1. elementary step AlI3* + * → AlI2* + I* on NiAl(100) with Al termination: harmonic transition-state theory on r2SCAN+rVV10//rev-vdW-DF2 (remark: the same calculation in rev-vdW-DF2 missed its lab check on barriers; an adsorbate has partly split; it probably has a faster way to split) log₁₀(k_−1/s⁻¹), reverse step, per site with θ = 1 for each reacting adsorbate, T = 300 °C 8.9
2. O dangling bond (backed by one Si) with added F near the interface of SiO2 on Si0.75Ge0.25(001) strained to Si, 5.4 Å deep in a-SiO2, measured from interface 1: HSE06 (remark: one site in one model; the site was built around H, so may be tight; a lower structure may be missing; the passivant doesn't stay bonded at the defect; the defect moves or rebonds away from this site; not checked against measurements) reaction energy ΔE of passivation by atom exchange with F2 molecules, for a Fermi level in the middle of the Si0.75Ge0.25 band gap (ΔE < 0 if exothermic) -1.57 eV, energy of passivation by HF with release of 1/2 H2 (exothermic if negative), Fermi level at mid-gap of Si0.75Ge0.25 1.34 eV
3. CH3 on Al-terminated Al3Ti(110) with 3.6 preadsorbed N(CH3)2 per nm², surface cell area 1.4 nm²: rev-vdW-DF2 d_min(C–Al), adsorbate C to surface Al 2.04 Å, C–H bond length in the adsorbate 1.10 Å
4. amorphous ternary oxide containing indium and zinc in a mole ratio of 1 to 2, O atom (bonded to 1 In and 3 Zn; 4.00 Å from the defect) at interstitial H (charge +1; as a hydroxyl; nearest metals Zn at 2.4 Å, Zn at 2.5 Å, In at 2.7 Å, In at 2.7 Å and Zn at 3.0 Å): r2SCAN (remark: not checked against measurements; a learned potential made the glass; without the cell's charged background, about 0.2 eV higher per unit of positive charge; with the core hole its sign may differ) O 1s binding energy shift in the initial-state approximation, relative to the O mean in the pristine film -0.05 eV, initial-state ΔBE(O 1s) vs. the same atom without the defect 0.12 eV
5. α-Ga2O3 (R-3c) with Ce on 3.12% of the Ga sites (1.3×10²¹ cm⁻³), periodic array of neutral dopants, at the undoped r2SCAN lattice, no spin-orbit coupling: TASK on r2SCAN geometries (remark: not checked against measurements; one dopant per cell can't show mixed charge states; dopant states pin the Fermi level, so the carrier count is an estimate) number of conduction-band electrons per donor 0.12
6. bare silicon (111) in the adatom and rest-atom (2×2) reconstruction, surface Si atom (bonded to 3 Si, and to C of the adsorbate; 0.1 Å above the adsorbate-free surface's top heavy atom) beside reacted CO (inserted into a surface Si-Si bond), θ = 0.65 nm⁻²: r2SCAN+rVV10 (remark: the real surface's full reconstruction is left out; other products may be lower) length of the shortest silicon–silicon bond 2.40 Å, longest Si–Si bond 2.48 Å, silicon–carbon bond distance to the adsorbate 2.05 Å
7. reaction Ru(cymene)(chd)* → Ru(cyclo[CH2CHCHCHCHCH])(cymene)* + H* on Ru(0001) precovered with 7.5 O per nm², 1.59 nm² cell, chd: 1,3-cyclohexadiene, cymene: p-cymene: optB88-vdW//rev-vdW-DF2 (remark: the same calculation in rev-vdW-DF2 missed its lab check on clean surfaces' barriers; any barrier to entering the layer is left out) saddle-point energy with respect to the gaseous reactant -0.85 eV
8. a free-standing (101) film of 6 cation layers cut from tetragonal (P42/nmc) Hf0.5Zr0.5O2, indexed on a 3.6 × 3.6 × 5.2 Å cell, Hf and Zr in alternate planes, with 2 H2O taken up on each face per 45 Å² cell: PBEsol on r2SCAN+rVV10 geometries (remark: the same calculation in r2SCAN+rVV10 missed its lab check) surface energy γ (mean of both faces, relative to the crystal and free H2O at 0 K) 0.25 J/m^2
9. Si3Ge (P-4m2) with Tl on 6.25% of the Ge sites (7.5×10²⁰ cm⁻³), ordered alloy, periodic array of neutral dopants, at the undoped r2SCAN lattice, no spin-orbit coupling: TASK on r2SCAN geometries (remark: not checked against measurements) energy of the conduction valley at 0.33 along Γ→Z above the CBM, undoped host 0.254 eV, change on doping in the energy of the conduction valley at 0.33 of the way from Γ to Z relative to the band edge 0.016 eV
10. Si-Si bond breaking in SiH2-Si by H2O with H3PO4 assistance, edge site, ten-atom Si cage with H termination, (100)-face cluster model, aqueous, 3 extra explicit H2O, [etchant] = 1 M, direct, adduct-free alternative to the lowest pathway found: LC-ωPBE-D3(BJ)/SMD//B3LYP-D4 (remark: this method missed its lab check) ΔG‡(25 °C, largest rise from reactants or any earlier minimum) 139.9 kJ mol⁻¹
11. indium monophosphide, nearest-neighbor P_In–Be_In pair, charge 0, Cs symmetry, local vibrational mode: the 4th highest of 13 found about its light atoms: r2SCAN (remark: further local modes may be missing) harmonic frequency 366 cm-1
12. rutile (titanium(IV) oxide), V_Ti, net spin moment: 1 μB for charge -3, 0 μB for charge -4: HSE06 (remark: one charge is never the lowest (negative U); an unsure charge correction; depends on the cell's size; from an extrapolated curve; such values missed their lab check) E(q = -3, R_eq of q = -4) − E(q = -3, R_eq of q = -3) 1.37 eV, HR factor, q = -3, starting at the q = -4 geometry 39
13. the gas-phase reaction Si(CH3)3(OCH3) + SiCl(OSiH3)3 → SiCl(CH3)3 + Si(OCH3)(OSiH3)3, second reactant: a molecular model of a chloride; surface modeled: silica: ωB97M-V//ωB97X-D3(BJ) (remark: not checked against measurements; part of the path wasn't followed, so the barrier may be higher; a lower saddle may exist) activation enthalpy ΔH‡ at 298 K for the singlet pathway from isolated reactants 92.3 kJ mol⁻¹
14. free-standing α-PbO2-type (Pbcn) GeO2(001) slab with 6 cation layers, clean slab, indexed to a 4.3 × 5.3 × 4.8 Å bulk cell: one-shot HSE06 on r2SCAN+rVV10 orbitals and geometries (remark: not checked against measurements; the k-mesh can miss a band edge) energy from the valence band maximum to the vacuum level (average of both surfaces) 9.96 eV, E_vac − E_CBM averaged over both faces 5.59 eV
15. zincblende SiGe, Cd_Si, an ordered alloy, charge -1, spin 1/2, about Cs symmetry, nucleus: Cd with 4 Ge at 2.51 to 2.63 Å, part of the defect, 2.63 Å from the atom with the most spin: PBEsol on HSE06 geometries (remark: sensitive to the k-mesh) site spin magnetisation (Voronoi-cell integration) 0.076 electrons
16. single interstitial Ir atom in a-HfAl2O5, charge state q = 0, arithmetic mean over cells: r2SCAN (remark: not checked against measurements; a learned potential made the glass; a lower path may be missing; the glass settles at the lowest site, which raises the barrier) barrier to diffuse 10 Å from its lowest-energy site 2.65 eV